Ta2Cr3C2N3 in P3m1, -1.5% biaxial strain in the (0001) plane by r²SCAN → calculated energy gap 0.0 eV